First-principles data

Compound, Case, Theory, Remark, Result
NH₂OH-induced Hf-O bond rupture in the Hf(OH)₃-OHf(OH)₃ cluster model of HfO₂ in aqueous media with the reagent's O as the donor atom, "plus 3 explicit H2O, etchant conc. 1 M, route beginning with attachment of the incoming group to the metal", ωB97M-V/SMD//B3LYP-D4, "this method missed its lab check; includes the metal's uptake of water; the metal may hold too few waters; forms with a further bridge, which can be much lower, were left out", "electronic energy of the reactant complex relative to the isolated reactants -177.8 kJ/mol; electronic energy of the first saddle point (Hf–O bond making with H transfer) relative to the separated-reactant asymptote -118.8 kJ/mol; first-intermediate electronic energy (after the metal binds a new group other than water, before bond cleavage) referenced to the reactants at infinite separation -164.4 kJ/mol; electronic energy ΔE of the second TS (transfer of H) measured from the separated reactants -140.3 kJ/mol; electronic energy of the second intermediate (bond intact, new non-water ligand on the metal) relative to separated reactants -174.1 kJ/mol; electronic energy of the hafnium–oxygen bond cleavage transition state (TS3) referenced to the infinitely separated reactants -109.8 kJ/mol"
aqueous Si-Si cleavage reaction between H₃PO₄ and the Si(SiH₃)₂(OH)-SiH₃ cluster model of silicon, "reactants plus 3 explicit H2O, etchant conc. 1 M, direct non-adduct route", ωB97M-V/SMD//B3LYP-D4, this method missed its lab check, "electronic energy of the reactant complex relative to the isolated reactants -41.1 kJ/mol; electronic energy of the transition state relative to the separated reactants (Si-O forms, Si-Si breaks and H transfer) 52.9 kJ/mol; electronic energy of the post-reaction complex with respect to the separated reactants -131.3 kJ/mol"
aqueous cleavage of the Si-O bond of Si(OPO(OH)2)(OSiH3)2-OSiH3 (a cluster model of SiO2) by OH⁻, "associative pathway, 3 additional explicit waters, etchant concentration 1 mol/L", ωB97M-V/SMD//B3LYP-D4, this method missed its lab check, electronic energy of the reactant complex relative to the isolated reactants -161.9 kJ/mol; electronic energy of the first saddle point (Si–O bond making with H transfer) relative to the separated-reactant asymptote -126.8 kJ/mol; ΔE_elec of the intermediate (adduct) vs. separated reactants -149.8 kJ/mol; electronic energy ΔE_el of the second TS (H transfer with rupture of the Si–O bond) referenced to the infinitely separated reactants -121.5 kJ/mol; electronic energy of the post-reaction complex with respect to the separated reactants -163.1 kJ/mol
the aqueous oxidation of the Si-H bond of Si(OSiH3)3-H (a cluster model of silicon's native oxide) by peracetic acid, "3 further explicit waters, etchant at 1 mol/L, multistep oxidation", ωB97M-V/SMD//B3LYP-D4, this method missed its lab check, "electronic energy of the reactant complex relative to the isolated reactants -38.9 kJ/mol; electronic energy of the first saddle point (Si–O bond making with H transfer) relative to the separated-reactant asymptote 9.4 kJ/mol; ΔE_elec of the intermediate (adduct) vs. separated reactants 1.7 kJ/mol; electronic energy of the second transition state relative to the separated reactants (H-O forms, Si-H breaks, O-O breaks and H transfer) 39.3 kJ/mol; electronic energy of the post-reaction complex with respect to the separated reactants -503.3 kJ/mol"
the aqueous cleavage of the Si-O bond of Si(OSiH3)2F-OSiH3 (a cluster model of SiO2) by H2PO4⁻, "3 further explicit waters, etchant at 1 mol/L, associative path", ωB97M-V/SMD//B3LYP-D4, this method missed its lab check, electronic energy of the reactant complex relative to the isolated reactants -38.4 kJ/mol; TS1 electronic energy relative to the free reactants (Si-O bond forms) -42.9 kJ/mol; ΔE_elec of the intermediate (adduct) vs. separated reactants -56.8 kJ/mol; electronic energy ΔE_el of the second TS (H transfer with rupture of the Si–O bond) referenced to the infinitely separated reactants -19.9 kJ/mol; electronic energy of the post-reaction complex with respect to the separated reactants -37.7 kJ/mol
wet-chemical oxidation of the Ge-H bond in a Ge(SiH₃)₃-H cluster representing SiGe by aqueous HO₂⁻, "oxidation in a single elementary step, 1 molar etchant, 3 more waters included explicitly", ωB97M-V/SMD//B3LYP-D4, this method missed its lab check, electronic energy of the reactant complex relative to the isolated reactants -32.1 kJ/mol; electronic energy of the post-reaction complex with respect to the separated reactants -381.4 kJ/mol
OH⁻-mediated Si–O bond scission in the SiO₂ model cluster Si(OSiH₃)₂F-OSiH₃ in water, "associative pathway, 3 additional explicit waters, etchant concentration 1 mol/L", ωB97M-V/SMD//B3LYP-D4, this method missed its lab check, "electronic energy of the reactant complex relative to the isolated reactants -38.3 kJ/mol; ΔE_elec of the intermediate (adduct) vs. separated reactants -115.9 kJ/mol; ΔE(TS2, Si–O cleavage) relative to separated reactants -63.8 kJ/mol; electronic energy of the post-reaction complex with respect to the separated reactants -91.5 kJ/mol"
water attack on cluster-modeled InSb (InCl₂(H₂O)-SbH₂) with In-Sb bond rupture in aqueous solution, "hydrolyzed in pure water, 3 more waters included explicitly", ωB97M-V/SMD//B3LYP-D4, this method missed its lab check; includes the metal's uptake of water; the metal may hold too few waters, "electronic energy of the reactant complex relative to the isolated reactants -48.0 kJ/mol; electronic energy of the first transition state relative to the separated reactants (H transfer) 83.0 kJ/mol; electronic energy of the intermediate relative to the separated reactants (with the bond whole and no new group other than water on the metal) 22.7 kJ/mol; ΔE(TS2, In–Sb cleavage) relative to separated reactants 25.0 kJ/mol; electronic energy of the post-reaction complex with respect to the separated reactants 20.6 kJ/mol"
tin silicate model compound Si(OH)₃-OSn(OH)₃ undergoing Si–O cleavage by OH⁻ in aqueous medium, "associative pathway, 3 additional explicit waters, etchant concentration 1 mol/L", ωB97M-V/SMD//B3LYP-D4, "this method missed its lab check; includes the metal's uptake of water; the metal may hold too few waters; forms with a further bridge, which can be much lower, were left out", "electronic energy of the reactant complex relative to the isolated reactants -180.4 kJ/mol; electronic energy of TS1 (Si–O bond formation and 2 H transfers) relative to the separated reactants -65.6 kJ/mol; ΔE_elec of the intermediate (adduct) vs. separated reactants -134.5 kJ/mol; ΔE(TS2, Si–O cleavage) relative to separated reactants -123.9 kJ/mol; electronic energy of the post-reaction complex with respect to the separated reactants -168.2 kJ/mol"
aqueous cleavage of the Si-O bond of Si(CH3)3-OSi(OH)3 (a cluster model of a silylated oxide or low-k film) by H2SO4, "3 additional explicit water molecules, 1 M preassociated etchant, direct pathway without adduct formation", ωB97M-V/SMD//B3LYP-D4, this method missed its lab check, "electronic energy of the reactant complex relative to the isolated reactants -55.8 kJ/mol; electronic energy of the transition state relative to the separated reactants (Si-O forms, Si-O breaks and 2 H transfers) 27.2 kJ/mol; electronic energy of the post-reaction complex with respect to the separated reactants -44.1 kJ/mol"
splitting of SiF₃–CH₃ (a cluster mimicking low-k organosilica) at the Si–C bond by HF₂⁻ under aqueous conditions, "1 further explicit water, etchant at 1 mol/L, associative path", ωB97M-V/SMD//B3LYP-D4, "this method missed its lab check; with so few waters the separated reactants lie too high, so the etchant seems too reactive", "electronic energy of the reactant complex relative to the isolated reactants -16.8 kJ/mol; electronic energy of the first saddle point (Si–F bond making with H transfer) relative to the separated-reactant asymptote -17.9 kJ/mol; ΔE_elec of the intermediate (adduct) vs. separated reactants -52.7 kJ/mol; electronic energy of the second transition state relative to the separated reactants (Si-F forms, Si-C breaks and 2 H transfers) 58.8 kJ/mol; electronic energy of the post-reaction complex with respect to the separated reactants -168.9 kJ/mol"
"Si-O bond breaking by acid hydrolysis (H₃O⁺, aqueous) in the SiF₃-OSi(OH)₃ cluster model of SiO₂", "associative pathway, 3 additional explicit waters, etchant concentration 1 mol/L", ωB97M-V/SMD//B3LYP-D4, "this method missed its lab check; probably too high, as the hydronium must stay beside the bond", "electronic energy of the reactant complex relative to the isolated reactants -38.2 kJ/mol; TS1 electronic energy relative to the free reactants (Si-O bond forms) -29.3 kJ/mol; E_el(INT1, adduct) − E_el(separated reactants) -36.5 kJ/mol; ΔE(TS2, 2 H transfers) relative to separated reactants -12.0 kJ/mol; electronic energy ΔE of intermediate 2 (adduct) referenced to the free reactants -32.8 kJ/mol; electronic energy change from the separated reactants to transition state 3 (hydrogen transfer) -6.9 kJ/mol"
aqueous-phase H₂O₂ oxidation of the Ge-H bond in the GeH₂(GeH₃)-H cluster model of Ge, "oxidation in a single elementary step, 1 molar etchant, 3 more waters included explicitly", ωB97M-V/SMD//B3LYP-D4, this method missed its lab check, electronic energy of the reactant complex relative to the isolated reactants -18.8 kJ/mol; electronic energy of the post-reaction complex with respect to the separated reactants -392.4 kJ/mol
"aqueous Ga(OH)₂(H₂O)-NHGa(OH)₂(H₂O) + F⁻ reaction (Ga–N cleavage, GaN cluster model)", "plus 3 explicit H2O, etchant conc. 1 M, route beginning with attachment of the incoming group to the metal", ωB97M-V/SMD//B3LYP-D4, "this method missed its lab check; includes the metal's uptake of water; the metal may hold too few waters; forms with a further bridge, which can be much lower, were left out", "electronic energy of the reactant complex relative to the isolated reactants -76.9 kJ/mol; TS1 electronic energy relative to the free reactants (Ga-F bond forms) -52.9 kJ/mol; ΔE_el of the intermediate vs. separated reactants (scissile bond intact, new non-aqua ligand on the metal) -101.6 kJ/mol; ΔE(TS2, Ga–N cleavage) relative to separated reactants -42.6 kJ/mol; electronic energy of the post-reaction complex with respect to the separated reactants -104.0 kJ/mol"
the aqueous cleavage of the Si-N bond of Si(NH2)2(OH)-NHSiH3 (a cluster model of silicon nitride) by HO2⁻ (keeping its O-O bond), "3 further explicit waters, etchant at 1 mol/L, associative path", ωB97M-V/SMD//B3LYP-D4, this method missed its lab check, "electronic energy of the reactant complex relative to the isolated reactants -62.8 kJ/mol; TS1 electronic energy relative to the free reactants (Si-O bond forms) -21.2 kJ/mol; E_el(INT1, adduct) − E_el(separated reactants) -72.3 kJ/mol; electronic energy ΔE of the second TS (transfer of H) measured from the separated reactants -31.3 kJ/mol; electronic energy ΔE of intermediate 2 (adduct) referenced to the free reactants -33.8 kJ/mol; electronic energy of the silicon–nitrogen bond cleavage transition state (TS3) referenced to the infinitely separated reactants -21.7 kJ/mol"
the aqueous cleavage of the B-O bond of [B(OH)3-OSiH3]⁻ (a cluster model of borosilicate glass) by HF with H3O⁺, "3 further explicit waters, etchant at 1 mol/L, its parts already together, dissociative path", ωB97M-V/SMD//B3LYP-D4, this method missed its lab check, electronic energy of the reactant complex relative to the isolated reactants -103.5 kJ/mol; electronic energy of the first transition state relative to the separated reactants (B-O breaks) -75.8 kJ/mol; electronic energy of the intermediate relative to the separated reactants (with the bond broken and nothing in its place) -111.9 kJ/mol; electronic energy of the second transition state relative to the separated reactants (B-F forms and H transfer) -88.3 kJ/mol; electronic energy of the post-reaction complex with respect to the separated reactants -116.0 kJ/mol
"reaction in which HF₂⁻, accompanied by NH₄⁺, splits the Si–N bond of the silicon nitride model fragment Si(OH)₃-NHSiH₃ in an aqueous medium", "3 more waters included explicitly, 1 mol dm⁻³ etchant with its components already associated, proceeds associatively", ωB97M-V/SMD//B3LYP-D4, this method missed its lab check, "electronic energy of the reactant complex relative to the isolated reactants -54.0 kJ/mol; TS1 electronic energy relative to the free reactants (Si-F bond forms) -20.5 kJ/mol; E_el(INT1, adduct) − E_el(separated reactants) -41.4 kJ/mol; electronic energy ΔE of the second TS (transfer of H) measured from the separated reactants -28.7 kJ/mol; electronic energy ΔE of intermediate 2 (adduct) referenced to the free reactants -81.6 kJ/mol; electronic energy of the silicon–nitrogen bond cleavage transition state (TS3) referenced to the infinitely separated reactants -67.5 kJ/mol"
splitting of the silicon–hydrogen bond of Si(GeH₃)₂F–H (a cluster mimicking SiGe) by the OH⁻ anion in water, "associative pathway, 3 additional explicit waters, etchant concentration 1 mol/L", ωB97M-V/SMD//B3LYP-D4, this method missed its lab check, electronic energy of the reactant complex relative to the isolated reactants -26.1 kJ/mol; electronic energy of TS1 (Si–O bond formation and 2 H transfers) relative to the separated reactants -25.4 kJ/mol; ΔE_elec of the intermediate (adduct) vs. separated reactants -100.4 kJ/mol; electronic energy of the second transition state relative to the separated reactants (Si-H breaks and 2 H transfers) -23.5 kJ/mol; electronic energy of the post-reaction complex with respect to the separated reactants -138.1 kJ/mol
the aqueous cleavage of the Ga-N bond of Ga(OH)2(H2O)-NHGa(OH)2(H2O) (a cluster model of GaN) by acetic acid, "3 further explicit waters, etchant at 1 mol/L, a path on which the metal first binds the new group", ωB97M-V/SMD//B3LYP-D4, "this method missed its lab check; includes the metal's uptake of water; the metal may hold too few waters; forms with a further bridge, which can be much lower, were left out", "electronic energy of the reactant complex relative to the isolated reactants -77.5 kJ/mol; electronic energy of the first saddle point (Ga–O bond making with H transfer) relative to the separated-reactant asymptote -49.8 kJ/mol; ΔE_el of the intermediate vs. separated reactants (scissile bond intact, new non-aqua ligand on the metal) -96.1 kJ/mol; ΔE(TS2, Ga–N cleavage) relative to separated reactants -40.1 kJ/mol; electronic energy of the post-reaction complex with respect to the separated reactants -96.1 kJ/mol"
scission of the Si-N bond of Si(OH)₃-NH₂ (a Si3N4 model cluster) by OH⁻ in aqueous solution, "no further explicit waters, etchant at 1 mol/L, associative path", ωB97M-V/SMD//B3LYP-D4, "this method missed its lab check; with so few waters the separated reactants lie too high, so the etchant seems too reactive", "electronic energy of the reactant complex relative to the isolated reactants -76.7 kJ/mol; TS1 electronic energy relative to the free reactants (Si-O bond forms) -6.8 kJ/mol; ΔE_elec of the intermediate (adduct) vs. separated reactants -70.3 kJ/mol; ΔE(TS2, Si–N cleavage) relative to separated reactants -66.2 kJ/mol; electronic energy of the post-reaction complex with respect to the separated reactants -118.9 kJ/mol"
the aqueous cleavage of the Si-N bond of Si(NHSiH3)2F-NHSiH3 (a cluster model of silicon nitride) by water (helped by ethylenediamine), "3 further explicit waters, etchant at 1 mol/L, associative path", ωB97M-V/SMD//B3LYP-D4, this method missed its lab check, "electronic energy of the reactant complex relative to the isolated reactants -35.4 kJ/mol; TS1 electronic energy relative to the free reactants (Si-O bond forms) -23.0 kJ/mol; E_el(INT1, adduct) − E_el(separated reactants) -45.7 kJ/mol; electronic energy ΔE of the second TS (transfer of H) measured from the separated reactants -44.9 kJ/mol; electronic energy ΔE of intermediate 2 (adduct) referenced to the free reactants -78.5 kJ/mol; electronic energy change from the separated reactants to transition state 3 (hydrogen transfer) -34.6 kJ/mol"
aqueous cleavage of the Si-O bond of Si((CH2)3NH2)(OH)2-OSiH3 (a cluster model of a low-k film or a silane's monolayer) by OH⁻, "associative pathway, 3 additional explicit waters, etchant concentration 1 mol/L", ωB97M-V/SMD//B3LYP-D4, this method missed its lab check, "electronic energy of the reactant complex relative to the isolated reactants -71.5 kJ/mol; TS1 electronic energy relative to the free reactants (Si-O bond forms) -27.4 kJ/mol; ΔE_elec of the intermediate (adduct) vs. separated reactants -51.1 kJ/mol; ΔE(TS2, Si–O cleavage) relative to separated reactants -34.9 kJ/mol; electronic energy of the post-reaction complex with respect to the separated reactants -73.9 kJ/mol"
the aqueous cleavage of the In-O bond of In(OH)2(H2O)-OIn(OH)2(H2O) (a cluster model of In2O3) by HF with H3O⁺, "3 further explicit waters, etchant at 1 mol/L, its parts already together, a path on which the metal first binds the new group", ωB97M-V/SMD//B3LYP-D4, "this method missed its lab check; includes the metal's uptake of water; the metal may hold too few waters; forms with a further bridge, which can be much lower, were left out", "electronic energy of the reactant complex relative to the isolated reactants -211.3 kJ/mol; TS1 electronic energy relative to the free reactants (In-F bond forms) -187.3 kJ/mol; ΔE_el of the intermediate vs. separated reactants (scissile bond intact, new non-aqua ligand on the metal) -219.2 kJ/mol; electronic energy ΔE_el of the second TS (H transfer with rupture of the In–O bond) referenced to the infinitely separated reactants -156.6 kJ/mol; electronic energy of the post-reaction complex with respect to the separated reactants -174.4 kJ/mol"
"aqueous cleavage of the Si-O bond of Si(CH3)-O at a corner of the cage Si4O6, whose other corners bear H (a cluster model of a low-k organosilicate) by OH⁻", "associative pathway, 3 additional explicit waters, etchant concentration 1 mol/L", ωB97M-V/SMD//B3LYP-D4, this method missed its lab check, "electronic energy of the reactant complex relative to the isolated reactants -25.8 kJ/mol; TS1 electronic energy relative to the free reactants (Si-O bond forms) -14.1 kJ/mol; ΔE_elec of the intermediate (adduct) vs. separated reactants -75.4 kJ/mol; ΔE(TS2, Si–O cleavage) relative to separated reactants -73.6 kJ/mol; electronic energy of the post-reaction complex with respect to the separated reactants -149.6 kJ/mol"
wet-chemical oxidation of the Si-H bond in a SiH(GeH₃)₂-H cluster representing SiGe by aqueous HO₂⁻, "3 additional explicit water molecules, 1 M etchant, stepwise oxidation", ωB97M-V/SMD//B3LYP-D4, this method missed its lab check, "electronic energy of the reactant complex relative to the isolated reactants -24.8 kJ/mol; TS1 electronic energy relative to the free reactants (Si-O bond forms) -26.0 kJ/mol; ΔE_elec of the intermediate (adduct) vs. separated reactants -38.3 kJ/mol; electronic energy of the second transition state relative to the separated reactants (H-O forms, Si-H breaks, O-O breaks and H transfer) 34.8 kJ/mol; electronic energy of the post-reaction complex with respect to the separated reactants -470.2 kJ/mol"
scission of the Si-N bond of Si(NH₂)₂(OH)-NHSiH₃ (a Si3N4 model cluster) by OH⁻ in aqueous solution, "associative pathway, 3 additional explicit waters, etchant concentration 1 mol/L", ωB97M-V/SMD//B3LYP-D4, this method missed its lab check, "electronic energy of the reactant complex relative to the isolated reactants -71.0 kJ/mol; TS1 electronic energy relative to the free reactants (Si-O bond forms) -15.8 kJ/mol; E_el(INT1, adduct) − E_el(separated reactants) -62.4 kJ/mol; electronic energy ΔE of the second TS (transfer of H) measured from the separated reactants -22.6 kJ/mol; electronic energy ΔE of intermediate 2 (adduct) referenced to the free reactants -32.4 kJ/mol; electronic energy of the silicon–nitrogen bond cleavage transition state (TS3) referenced to the infinitely separated reactants -24.9 kJ/mol"
H₂F₃⁻-mediated Si–O bond scission in the SiO₂ model cluster Si(OH)₂F-OSi(OH)₃ in water, "associative pathway, 3 additional explicit waters, etchant concentration 1 mol/L", ωB97M-V/SMD//B3LYP-D4, this method missed its lab check, "electronic energy of the reactant complex relative to the isolated reactants -82.9 kJ/mol; electronic energy of TS1 (Si–F bond formation and 2 H transfers) relative to the separated reactants -63.6 kJ/mol; E_el(INT1, adduct) − E_el(separated reactants) -86.8 kJ/mol; electronic energy ΔE of the second TS (transfer of H) measured from the separated reactants -63.3 kJ/mol; electronic energy ΔE of intermediate 2 (adduct) referenced to the free reactants -69.7 kJ/mol; electronic energy of the silicon–oxygen bond cleavage transition state (TS3) referenced to the infinitely separated reactants -64.9 kJ/mol"
"Hf-O bond breaking by acid hydrolysis (H₃O⁺, aqueous) in the Hf(OH)₃-OHf(OH)₃ cluster model of HfO₂", "no further explicit waters, etchant at 1 mol/L, hydrolysis", ωB97M-V/SMD//B3LYP-D4, "this method missed its lab check; includes the metal's uptake of water; the metal may hold too few waters; with so few waters the separated reactants lie too high, so the etchant seems too reactive; forms with a further bridge, which can be much lower, were left out", electronic energy of the reactant complex relative to the isolated reactants -137.8 kJ/mol; relative electronic energy of the Hf–O cleavage transition state (separated reactants as zero) -67.5 kJ/mol; electronic energy of the post-reaction complex with respect to the separated reactants -71.9 kJ/mol
Ti–O cleavage reaction Ti(OH)₃–OSi(OH)₃ + HF + H₃O⁺ in water (titanium silicate cluster model), "1 M pre-complexed etchant, +3 explicit H2O, new metal-ligand bond forms first", ωB97M-V/SMD//B3LYP-D4, "this method missed its lab check; includes the metal's uptake of water; the metal may hold too few waters; forms with a further bridge, which can be much lower, were left out", "electronic energy of the reactant complex relative to the isolated reactants -93.8 kJ/mol; electronic energy of the first saddle point (Ti–F bond making with H transfer) relative to the separated-reactant asymptote -92.5 kJ/mol; first-intermediate electronic energy (after the metal binds a new group other than water, before bond cleavage) referenced to the reactants at infinite separation -136.3 kJ/mol; electronic energy ΔE of the second TS (transfer of H) measured from the separated reactants -108.9 kJ/mol; electronic energy of the second intermediate (bond intact, new non-water ligand on the metal) relative to separated reactants -113.9 kJ/mol; electronic energy of the titanium–oxygen bond cleavage transition state (TS3) referenced to the infinitely separated reactants -101.5 kJ/mol"
Si–N acid hydrolysis with H₃O⁺(aq) at SiF₂-NH in cyclo-SiF₂NH(SiH₂NH)₂ (Si3N4 cluster model), "associative pathway, 3 additional explicit waters, etchant concentration 1 mol/L", ωB97M-V/SMD//B3LYP-D4, this method missed its lab check, "electronic energy of the reactant complex relative to the isolated reactants -29.2 kJ/mol; TS1 electronic energy relative to the free reactants (Si-O bond forms) -16.8 kJ/mol; E_el(INT1, adduct) − E_el(separated reactants) -32.8 kJ/mol; electronic energy ΔE of the second TS (transfer of H) measured from the separated reactants -28.9 kJ/mol; electronic energy ΔE of intermediate 2 (adduct) referenced to the free reactants -45.9 kJ/mol; ΔE(TS3) vs. separated reactants (2 H transfers) -18.6 kJ/mol"
aqueous hydrolysis of the germanium model compound Ge(GeH₃)₂(OH)-GeH₃ at the Ge-Ge bond, "microsolvated by 3 additional waters, in pure water, direct adduct-free channel", ωB97M-V/SMD//B3LYP-D4, this method missed its lab check, "electronic energy of the reactant complex relative to the isolated reactants -36.3 kJ/mol; electronic energy of the intermediate (bond cleaved, new group on the center) relative to the separated reactants 88.9 kJ/mol; electronic energy ΔE of the second TS (transfer of H) measured from the separated reactants 91.2 kJ/mol; electronic energy of the post-reaction complex with respect to the separated reactants -25.7 kJ/mol"
cleavage of the Si–N bond of the silicon nitride cluster model Si(NH₂)₃-NH₂ by H₂SO₄ in aqueous solution, "3 more waters included explicitly, 1 mol dm⁻³ etchant with its components already associated, proceeds associatively", ωB97M-V/SMD//B3LYP-D4, this method missed its lab check, "electronic energy of the reactant complex relative to the isolated reactants -115.2 kJ/mol; TS1 electronic energy relative to the free reactants (Si-O bond forms) -108.9 kJ/mol; ΔE_elec of the intermediate (adduct) vs. separated reactants -183.3 kJ/mol; ΔE(TS2, Si–N cleavage) relative to separated reactants -118.8 kJ/mol; electronic energy of the post-reaction complex with respect to the separated reactants -219.7 kJ/mol"